[DFT (r2SCAN)] Zr6NiGa2 [P-62m]: mass per unit volume = 6.90 g cm⁻³, decomposition energy ΔE_d (compound minus competing phases) = 11 meV/atom, cohesive energy E_c = 5.38 eV atom⁻¹, total density of states (TDOS) at E_F = 1.04 per eV per atom
[DFT (r2SCAN)] Mg2NiIn8 [P4/mmm]: mass per unit volume = 6.79 g cm⁻³, decomposition energy ΔE_d (compound minus competing phases) = 35 meV/atom, cohesive energy E_c = 2.56 eV atom⁻¹, total density of states (TDOS) at E_F = 0.41 per eV per atom
[DFT (r2SCAN)] Sc2InC MAX phase: mass per unit volume = 4.85 g cm⁻³, decomposition energy ΔE_d (compound minus competing phases) = 4 meV/atom, cohesive energy E_c = 5.19 eV atom⁻¹, total density of states (TDOS) at E_F = 0.26 per eV per atom
[DFT (r2SCAN)] Sc4Ni2In5 [P2/m]: mass per unit volume = 6.48 g cm⁻³, decomposition energy ΔE_d (compound minus competing phases) = 10 meV/atom, cohesive energy E_c = 3.94 eV atom⁻¹, total density of states (TDOS) at E_F = 0.55 per eV per atom
[r²SCAN+U] Ba3MoO6 [P21/c]: mass per unit volume = 5.94 g cm⁻³, decomposition energy ΔE_d (compound minus competing phases) = 20 meV/atom
[rev-vdW-DF2] SrBiO2Br [Cmcm]: mass per unit volume = 6.43 g cm⁻³, decomposition energy ΔE_d (compound minus competing phases) = -72 meV/atom
[DFT (PBEsol)] Sc5Ge2Te2 [Cmce]: mass per unit volume = 5.48 g cm⁻³, decomposition energy ΔE_d (compound minus competing phases) = -5 meV/atom, total density of states (TDOS) at E_F = 0.87 per eV per atom
[DFT (r2SCAN)] Pt2Sn [I4/mmm]: mass per unit volume = 14.61 g cm⁻³, decomposition energy ΔE_d (compound minus competing phases) = 58 meV/atom, cohesive energy E_c = 5.28 eV atom⁻¹, total density of states (TDOS) at E_F = 0.33 per eV per atom
[r²SCAN+rVV10] NaGeSbTe3 [P3m1]: mass per unit volume = 5.60 g cm⁻³, decomposition energy ΔE_d (compound minus competing phases) = 23 meV/atom, cohesive energy E_c = 2.93 eV atom⁻¹; vs experiment: Ge0.5Na0.5Sb0.5Te1.5 (alloy, cubic, Fm-3m): density 5.64 g/cm³ (calculated from lattice parameters; quenched, metastable)
[DFT (r2SCAN)] Cu2Ag7 [I4/mmm]: mass per unit volume = 10.18 g cm⁻³, decomposition energy ΔE_d (compound minus competing phases) = 35 meV/atom, cohesive energy E_c = 3.06 eV atom⁻¹, total density of states (TDOS) at E_F = 0.27 per eV per atom
[vdW-DF-cx] LaSnBi [Cmcm]: mass per unit volume = 8.57 g cm⁻³, decomposition energy ΔE_d (compound minus competing phases) = 3 meV/atom, total density of states (TDOS) at E_F = 0.40 per eV per atom
[r²SCAN+rVV10] MgGa2S4 [P-3m1]: mass per unit volume = 3.36 g cm⁻³, decomposition energy ΔE_d (compound minus competing phases) = 8 meV/atom, cohesive energy E_c = 3.96 eV atom⁻¹
[r²SCAN+rVV10] NaB3H8 [Pmmn]: mass per unit volume = 1.04 g cm⁻³, decomposition energy ΔE_d (compound minus competing phases) = 62 meV/atom, cohesive energy E_c = 3.43 eV atom⁻¹
[DFT (r2SCAN)] Th2SiS [I41/amd]: mass per unit volume = 8.46 g cm⁻³, decomposition energy ΔE_d (compound minus competing phases) = -11 meV/atom, cohesive energy E_c = 6.31 eV atom⁻¹, total density of states (TDOS) at E_F = 0.62 per eV per atom
[DFT (r2SCAN)] WGe2 [I4/mmm]: mass per unit volume = 12.10 g cm⁻³, decomposition energy ΔE_d (compound minus competing phases) = 127 meV/atom, cohesive energy E_c = 5.12 eV atom⁻¹, total density of states (TDOS) at E_F = 0.19 per eV per atom; vs experiment: density 12.1 g/cm³ (MoSi2 type, X-ray density, Ge-rich limit of homogeneity range, X-ray powder diffraction)
[DFT (r2SCAN)] Mn3O2F4 [P42/mnm]: mass per unit volume = 4.31 g cm⁻³, decomposition energy ΔE_d (compound minus competing phases) = 21 meV/atom, cohesive energy E_c = 4.67 eV atom⁻¹
[r²SCAN+rVV10] CsAs5S8 [Cm]: mass per unit volume = 3.76 g cm⁻³, decomposition energy ΔE_d (compound minus competing phases) = 89 meV/atom, cohesive energy E_c = 3.19 eV atom⁻¹
[DFT (r2SCAN)] Rh7Pd6 [R-3m]: mass per unit volume = 11.46 g cm⁻³, decomposition energy ΔE_d (compound minus competing phases) = 241 meV/atom, cohesive energy E_c = 4.58 eV atom⁻¹, total density of states (TDOS) at E_F = 1.22 per eV per atom
[r²SCAN+rVV10] AgZn2InS4 [I-42m]: mass per unit volume = 4.62 g cm⁻³, decomposition energy ΔE_d (compound minus competing phases) = 17 meV/atom, cohesive energy E_c = 3.43 eV atom⁻¹
[DFT (r2SCAN)] ZrNF [P21/c]: mass per unit volume = 5.43 g cm⁻³, decomposition energy ΔE_d (compound minus competing phases) = -100 meV/atom, cohesive energy E_c = 6.62 eV atom⁻¹
[DFT (r2SCAN)] Li9BaZn3 [C2/m]: mass per unit volume = 2.47 g cm⁻³, decomposition energy ΔE_d (compound minus competing phases) = 28 meV/atom, cohesive energy E_c = 1.66 eV atom⁻¹, total density of states (TDOS) at E_F = 0.48 per eV per atom
[r²SCAN+rVV10] SrDy2O4 [Pnma]: mass per unit volume = 7.83 g cm⁻³, decomposition energy ΔE_d (compound minus competing phases) = -20 meV/atom
[r²SCAN+rVV10] RbSnTe2 [I4/mcm]: mass per unit volume = 5.28 g cm⁻³, decomposition energy ΔE_d (compound minus competing phases) = 36 meV/atom, cohesive energy E_c = 3.00 eV atom⁻¹, total density of states (TDOS) at E_F = 0.27 per eV per atom
[DFT (r2SCAN)] SrCaCd2O4 [R-3m]: mass per unit volume = 6.15 g cm⁻³, decomposition energy ΔE_d (compound minus competing phases) = 20 meV/atom, cohesive energy E_c = 4.33 eV atom⁻¹